Simulation summary

r2SCAN molecular dynamics run on H-terminated Si0.5Ge0.5(100)-(2×1) (one H per dimer atom) after addition of 2.4 HF per nm², recoil ejection of SiH2 from the surface, single 5.216 eV recoil event, entire SiH2 fragment knocked perpendicularly away from the surface, initially held by 2 Si–Ge bonds with its Si atom 2.95 Å lower than the highest atom, lateral cell area 1.22 nm², 0 K finished: Δz(SiH2, t = 10.3 fs) = 0.57 Å, Δz(SiH2, t = 20.8 fs) = 1.06 Å, Δz(SiH2, t = 34.3 fs) = 1.52 Å, Δz(SiH2, t = 55.3 fs) = 2.01 Å, Δz(SiH2, t = 83.8 fs) = 2.51 Å, Δz(SiH2, t = 115.3 fs) = 3.02 Å